DFT results

Crystal & Case & Theory & Remark & Average Bader charge on added H atoms coordinated to 1 O [e] & d_H-O (avg.), added H bound to 1 O [Å] \\
\hline
a rearranged form of fluorinated rutile TiO2(110), with terminal F and bridging F, after adsorbing 7.0 HF per nm² & 1.15 nm² cell & r²SCAN+rVV10 & a rebuilt layer, which a real surface needn't reach; sensitive to the slab's thickness & 0.65 & 0.974 \\